{"compound": "non-crystalline InGaZnO₄", "system": "Ga atom (bonded to 5 O; 3.62 Å from the defect) at an O vacancy (charge +2; the missing O was bonded to 2 In, 1 Ga and 1 Zn; nearest metals In at 2.3 Å, Zn at 2.4 Å, In at 2.5 Å, Ga at 2.8 Å and Zn at 3.3 Å)", "method": "HSE06 on r2SCAN geometries", "remark": "such values missed their lab check; a learned potential made the glass", "quadrupole coupling C_Q of ⁷¹Ga [MHz]": -19.8}
{"compound": "amorphous In-Ga-Zn oxide (In:Ga:Zn = 2:1:2)", "system": "Ga atom (bonded to 4 O at 1.82 to 1.88 Å) (the higher in coupling of 2 such), defect-free, quenched sample 1", "method": "HSE06 on r2SCAN geometries", "remark": "such values missed their lab check; a learned potential made the glass", "quadrupole coupling C_Q of ⁷¹Ga [MHz]": -12.1}
{"compound": "amorphous In-Ga-Zn-O (In:Ga:Zn = 1:1:2)", "system": "Ga atom (bonded to 4 O; 3.84 Å from the defect) at interstitial H (charge +1; as a hydroxyl; nearest metals Ga at 2.4 Å, Zn at 2.6 Å, Zn at 2.8 Å, Ga at 2.8 Å and In at 3.0 Å)", "method": "LAK on r2SCAN geometries", "remark": "such values missed their lab check; a learned potential made the glass; the sign means little, as η is near 1", "quadrupole coupling C_Q of ⁷¹Ga [MHz]": 18.1}
{"compound": "amorphous Ga-Zn oxide (Ga:Zn = 2:1)", "system": "Ga atom (bonded to 4 O; to 5 O without the defect; 2.21 Å from the defect) at an O vacancy holding two H (charge 0; as two H on metals; the missing O was bonded to 3 Ga; nearest metals Ga at 1.6 Å, Ga at 2.2 Å, Ga at 3.1 Å, Zn at 3.2 Å and Ga at 3.3 Å)", "method": "HSE06 on r2SCAN geometries", "remark": "such values missed their lab check; a learned potential made the glass; the sign means little, as η is near 1", "quadrupole coupling C_Q of ⁷¹Ga [MHz]": 14.1}
{"compound": "amorphous In-Ga-Zn-O (In:Ga:Zn = 3:1:2)", "system": "Ga atom (bonded to 4 O at 1.81 to 1.94 Å), defect-free, melt-quenched sample 6", "method": "HSE06 on r2SCAN geometries", "remark": "such values missed their lab check; a learned potential made the glass", "quadrupole coupling C_Q of ⁷¹Ga [MHz]": 18.0}
{"compound": "amorphous In-Ga-Zn-O (In:Ga:Zn = 2:2:1)", "system": "Ga atom (bonded to 4 O; to 5 O without the defect; 2.52 Å from the defect) at interstitial H (charge +1; as a hydroxyl; nearest metals Ga at 2.5 Å, In at 2.7 Å, Ga at 2.8 Å, Zn at 2.8 Å and In at 2.9 Å)", "method": "DFT (r2SCAN)", "remark": "such values missed their lab check; a learned potential made the glass", "quadrupole coupling C_Q of ⁷¹Ga [MHz]": 16.1, "field-gradient asymmetry η": 0.85}
{"compound": "amorphous In-Ga-Zn-O (In:Ga:Zn = 2:3:1)", "system": "Ga atom (neighbours O at 1.82, 1.83 and 1.88 Å; H at 1.54 Å; nearest metal Ga at 2.95 Å; 1.54 Å from the defect) at an O vacancy holding one H (charge -1; as H on metal; the missing O was bonded to 1 In and 2 Ga; nearest metals Ga at 1.8 Å, Ga at 1.8 Å, In at 2.1 Å, Ga at 3.6 Å and Ga at 3.6 Å)", "method": "LAK on r2SCAN geometries", "remark": "such values missed their lab check; a learned potential made the glass; it may ionize in a larger cell; metals trap two of the electrons, and in HSE06 such forms are almost never as stable as charge +1", "quadrupole coupling C_Q of ⁷¹Ga [MHz]": -15.4, "field-gradient asymmetry η": 0.77}
{"compound": "non-crystalline Ga₂O₃", "system": "Ga atom (with a share of the trapped electrons; neighbours O at 1.92, 1.98, 2.00 and 2.05 Å; nearest metal Ga at 2.63 Å; 1.58 Å from the defect) at an O vacancy (charge 0; the missing O was bonded to 3 Ga; nearest metals Ga at 1.5 Å, Ga at 1.6 Å, Ga at 2.5 Å, Ga at 3.3 Å and Ga at 3.3 Å)", "method": "DFT (r2SCAN)", "remark": "such values missed their lab check; a learned potential made the glass", "quadrupole coupling C_Q of ⁷¹Ga [MHz]": -13.9, "field-gradient asymmetry η": 0.69}
{"compound": "amorphous In-Ga oxide (In:Ga = 1:2)", "system": "Ga atom (bonded to 5 O; 3.48 Å from the defect) at an O vacancy holding one H (charge +1; as H on metal; the missing O was bonded to 1 In and 2 Ga; nearest metals Ga at 1.9 Å, Ga at 2.0 Å, In at 2.3 Å, In at 3.3 Å and Ga at 3.5 Å)", "method": "HSE06 on r2SCAN geometries", "remark": "such values missed their lab check; a learned potential made the glass; the sign means little, as η is near 1", "quadrupole coupling C_Q of ⁷¹Ga [MHz]": -9.2}
{"compound": "amorphous oxide of In and Ga in the atomic ratio 1:5", "system": "Ga atom (bonded to 4 O; 3.58 Å from the defect) at an O vacancy holding one H (charge -1; as H on metal; the missing O was bonded to 3 Ga; nearest metals Ga at 2.1 Å, Ga at 2.2 Å, Ga at 2.3 Å, Ga at 3.1 Å and Ga at 3.7 Å)", "method": "LAK on r2SCAN geometries", "remark": "such values missed their lab check; a learned potential made the glass; metals trap two of the electrons, and in HSE06 such forms are almost never as stable as charge +1; includes a lasting rearrangement of the glass", "quadrupole coupling C_Q of ⁷¹Ga [MHz]": -21.9}
{"compound": "amorphous oxide of Ga and Zn in the atomic ratio 5:1", "system": "Ga atom (bonded to 5 O at 1.88 to 1.99 Å), defect-free, melt-quenched sample 1", "method": "HSE06 on r2SCAN geometries", "remark": "such values missed their lab check; a learned potential made the glass", "quadrupole coupling C_Q of ⁷¹Ga [MHz]": 12.3}
{"compound": "amorphous oxide of In and Ga in the atomic ratio 1:1", "system": "Ga atom (bonded to 4 O; 2.98 Å from the defect) at interstitial H (charge -1; as a hydroxyl; nearest metals In at 2.4 Å, Ga at 2.5 Å, In at 2.5 Å, In at 2.7 Å and Ga at 3.0 Å)", "method": "HSE06 on r2SCAN geometries", "remark": "such values missed their lab check; a learned potential made the glass; metals trap two of the electrons, and in HSE06 such forms are almost never as stable as charge +1; includes a lasting rearrangement of the glass", "quadrupole coupling C_Q of ⁷¹Ga [MHz]": -13.9}
{"compound": "amorphous In-Ga-Zn oxide (In:Ga:Zn = 1:1:4)", "system": "Ga atom (bonded to 5 O; 3.61 Å from the defect) at interstitial H (charge -1; as H on metal; nearest metals Zn at 1.7 Å, In at 1.8 Å, Zn at 2.6 Å, Ga at 3.2 Å and Zn at 3.2 Å)", "method": "DFT (r2SCAN)", "remark": "such values missed their lab check; a learned potential made the glass; usually not the lowest form at this charge", "quadrupole coupling C_Q of ⁷¹Ga [MHz]": 25.0, "field-gradient asymmetry η": 0.49}
{"compound": "amorphous In-Ga-Zn-O (In:Ga:Zn = 1:3:6)", "system": "Ga atom (bonded to 4 O; 3.71 Å from the defect) at an O vacancy holding one H (charge +1; as H on metal; the missing O was bonded to 1 Ga and 3 Zn; nearest metals Ga at 1.7 Å, Zn at 2.1 Å, Zn at 2.4 Å, Zn at 2.8 Å and Zn at 3.3 Å)", "method": "LAK on r2SCAN geometries", "remark": "such values missed their lab check; a learned potential made the glass", "quadrupole coupling C_Q of ⁷¹Ga [MHz]": 10.3}
{"compound": "amorphous In-Ga-Zn-O (In:Ga:Zn = 2:1:1)", "system": "Ga atom (bonded to 4 O at 1.83 to 1.91 Å), defect-free, melt-quenched sample 6", "method": "LAK on r2SCAN geometries", "remark": "such values missed their lab check; a learned potential made the glass", "quadrupole coupling C_Q of ⁷¹Ga [MHz]": -15.4}
{"compound": "amorphous In-Ga-Zn-O (In:Ga:Zn = 1:3:2)", "system": "Ga atom (bonded to 4 O; 3.70 Å from the defect) at an O vacancy holding one H (charge +1; as H on metal; the missing O was bonded to 2 In, 1 Ga and 1 Zn; nearest metals Ga at 1.7 Å, In at 2.1 Å, In at 2.6 Å, Zn at 2.6 Å and Ga at 3.7 Å)", "method": "LAK on r2SCAN geometries", "remark": "such values missed their lab check; a learned potential made the glass", "quadrupole coupling C_Q of ⁷¹Ga [MHz]": -18.9}